Calculated properties

Cd6HgSe3Te4 [Imm2, No. 44]; r²SCAN; lattice constant a 4.525 angstrom; b-axis lattice constant 4.526 angstrom; c-axis lattice parameter 44.37 angstrom
Zn2GaPN4 [I-4, No. 82], (1 0 0) slab, 4.5 Å film; LDA; CBM depth below vacuum 5.08 eV
BaCF [C2/m, No. 12]; GGA-PBEsol; average electron effective mass 0.95 m₀
TaNi4P2 [P4_2/mnm, No. 136]; GGA-PBEsol; lowest zone-center optical phonon frequency (negative if imaginary) 94.27 cm^-1
Sc3SiTe2 [C2/m]; SG4; electronic density of states near the Fermi level (within about 0.4 eV) 0.422 states/eV per atom
La3PdCu3 [Imm2, No. 44], neutral Cu-on-La antisite (12-fold site), 35-atom cell, from the pure elements; GGA-PBEsol; defect formation energy 3.05 eV
BaLaTi2O6 [P4/mmm, No. 123], Y-on-Ba substitution, 1 in 4; MACE-MPA-0 (machine-learned potential); energy of substitution 0.96 eV
CrCoB [Fmmm, No. 69], (1 1 0) slab, 5.3 Å film; GGA-PBEsol; computed band gap 0.00 eV